| Formula | Space group | Method | Small-sphere absorption in water over the 400–700 nm range [μm²/μm³] | Small-sphere absorption in water over the 700–1350 nm range [μm²/μm³] |
|---|---|---|---|---|
| SnV$_4$C$_2$As | No. 187 | DFT (r2SCAN) | 14 | 5.1 |